{"compound": "Ag2ReCl6", "space_group": "R-3", "method": "r2SCAN+rVV10", "maximum local moment m_max [μ_B]": 1.77, "μ_0M_s [T]": 0.00, "energy advantage of parallel spin alignment over the best alternative arrangement [meV per magnetic atom]": -21}
{"compound": "Cs23Ti12O35", "space_group": "Cm", "method": "r2SCAN+U", "remark": "the magnetic order is undecided", "maximum local moment m_max [μ_B]": 0.03, "μ_0M_s [T]": 0.01}
{"compound": "ScSb3Te6", "space_group": "P-3m1", "method": "r2SCAN+rVV10", "theoretical density [g cm⁻³]": 6.24, "formation energy ΔEcp relative to the most competing phases [meV/atom]": 62, "cohesive energy Ec [eV atom⁻¹]": 3.16, "N(EF) [per eV per atom]": 0.03}
{"compound": "BeSiN2", "space_group": "Pmc21", "method": "DFT-r2SCAN", "bulk modulus B0 [GPa]": 241}